DFT results

* alpha-quartz GeO₂ in P3₁21, interstitial copper, lowest-energy state along the hop path: HSE (remark: not checked against measurements) algebraically smallest eigenvalue of P_ij, the elastic dipole tensor, in the +1 charge state with E_F at the valence-band edge (positive if the crystal expands) 1.0 eV, intermediate principal double-force moment of the defect (elastic dipole, positive = expansive), charge +1, Fermi level at the top of the valence band 1.9 eV, P_max(q = +1, E_F = E_VBM), largest eigenvalue of the elastic dipole tensor (positive = expansion) 3.6 eV